DFT results

Q: What does r2SCAN give for the Σ3 (112)[1-10] symmetric tilt CSL boundary in CsCl-type NiAl with Ni substituted by Cl (solute on the Ni site 1.3 Å away from the interface plane, boundary area of 0.80 nm² per solute atom) (remark: not checked against measurements)?
A: The segregation energy from a substitutional site in bulk NiAl (negative if bound) is -0.62 eV.

Q: What does RPBE give for S occupying Al sites at the coincidence-lattice interface of NiAl(110) against Ta-terminated TaN(0001) (WC structure) (interfacial solute density of one atom per 1.51 nm², 13:20 surface cells in coincidence at 16.1°, TaN side strained by 1.5% and -0.6%) (remark: not checked against measurements; an idealized interface, with no sites tried inside the TaN)?
A: The segregation energy from a substitutional site in bulk NiAl (negative if bound) (most stable site) is -1.66 eV.

Q: What does r2SCAN give for S substituting for Al at the coincidence interface of NiAl(110) with bcc Ta(110) (substituting on the most open Al site, one solute atom per 0.70 nm², matched at 2:3 surface cells, rotated by 0°, Ta strained by 0.1% and 0.1%) (remark: not checked against measurements; an idealized interface, with no sites tried inside the Ta; the solute relaxes over 1 Å off that site)?
A: The segregation energy from a substitutional site in bulk NiAl (negative if bound) is -1.78 eV.

Task: estimate the r2SCAN+rVV10 result for Si substituting for Ni at the coincidence interface of NiAl(110) with two sheets of graphene (substituting on the most open Ni site, one solute atom per 1.04 nm², matched at 9:20 surface cells, rotated by 30°, graphene strained by 0.8% and -1.2%) (remark: not checked against measurements; an idealized interface, with no sites tried inside the graphene; a lower, rearranged form isn't counted).
Answer: segregation energy from a substitutional site in bulk NiAl (negative if bound) -1.43 eV

Q: What does r2SCAN give for substitutional P on the Ni site at the NiAl(110)/Ru(0001) coincidence interface (one solute atom per 0.93 nm², with Ru strained -0.2% and -2.2% to fit a 8:15 surface-cell match at 30° rotation) (remark: not checked against measurements; an idealized interface, with no sites tried inside the Ru)?
A: The segregation energy from a substitutional site in bulk NiAl (negative if bound) (most stable site) is -2.21 eV.

Q: What does PBEsol give for silicon substituted for nickel at the coincidence interface of NiAl(110) and oxygen-terminated alpha-quartz SiO2(0001) (interfacial solute density of one atom per 1.74 nm², 15:8 surface cells in coincidence at 30°, SiO2 side strained by 2.9% and 0.8%) (remark: not checked against measurements; an idealized interface, with no sites tried inside the SiO2; the partner has distorted)?
A: The segregation energy from a substitutional site in bulk NiAl (negative if bound) (most stable site) is -3.12 eV.